First-principles data

crystal	system	theory	remark	proportion of sites with a stable charge of -1 [%]	proportion of sites with a stable charge of +1 [%]
H at an interstitial site in a-Ga2O3	31 sampled electron trap sites, E_F at the CBM	HSE06 (relaxed in HSE06)	a learned potential made the glass	52	48
an O vacancy holding one H in amorphous InGaZnO4 of low density (4.75 g/cm³)	24 sampled sites that can trap electrons, Fermi level at the conduction band minimum	DD-PBE0	a learned potential made the glass; not checked against measurements	88	12
V_O+H complex in a-GaZnO with Ga:Zn = 2:1	24 sampled electron trap sites, E_F at the CBM	DD-PBE0	a learned potential made the glass; not checked against measurements	83	17
H_i defect in amorphous Ga-Zn oxide, cation ratio Ga:Zn = 5:1	32 sampled electron trap sites, E_F at the CBM	HISS	a learned potential made the glass	78	22